When BaHfN2 in R3m is calculated with PBEsol, the volume is 19.4 Å³ per atom.